First-principles data

A (001) slab of CdZnNa₄S₄ in I222, orthorhombic (5.4 Å slab) was studied in PBEsol, where its electron affinity equals 2.61 eV. Within PBE, a (112̄0) slab of InBNP in R3m, rhombohedral (8.5 Å slab) is found to have an electron affinity of 4.61 eV. Within PBE, the (010) surface of Al2PAs in Cm (6.0 Å film) is found to have an electron affinity of 5.08 eV. Within LDA, a sheet of Zr3S4Se2 in C2/m (2 layers) is found to have an electron affinity of 5.57 eV. A (010) slab of wolframite TaInO₄ (17.4 Å slab) was studied in PW91, where its electron affinity equals 4.12 eV. A (001) slab of SnGeSi in C2/m, monoclinic (5.3 Å thick hydrogen-passivated film) was studied in PBE, where its electron affinity equals 3.43 eV. Within HSE06@PBE, a nanosheet of Si₃H in P3̄m1, trigonal (layer count 2) is found to have an electron affinity of 3.46 eV. A thin film exposing the (110) face of SnSeS (slab thickness ca. 8 Å, Miller indices {100} referred to the underlying cubic lattice) was studied in HSE06@PBE, where its electron affinity equals 4.87 eV. Within PBE, a (110) slab of zircon-type ZrSiO₄ (9.4 Å slab) is found to have an electron affinity of 3.60 eV. A neutral vacant In site in a sheet of GaInS₂ (36-atom supercell) was studied in PBEsol (remark: doubtful), where its electron affinity equals 6.19 eV. Within MS2, a (110) slab of zinc blende GaP (15.6 Å slab) is found to have an electron affinity of 4.18 eV. As measured, it has an electron affinity of 3.45 eV (single crystal, (110) face, cleaved surface, approximate preliminary value, photoemission). Within LDA, a nanosheet of BN in Fmm2, orthorhombic (layer count 2) is found to have an electron affinity of 2.07 eV. In the lab, BN (cubic, F-43m) shows an electron affinity of -0.3 eV.